Simulation summary

Task: estimate the MACE-MPA-0 (machine-learned potential) result for FeCoNi2B4 [Pmm2] (Pmm2 order with 20% unlike pairs).
Answer: configurational energy relative to the ordered Pmm2 structure containing 60% unlike pairs -11.97 meV atom⁻¹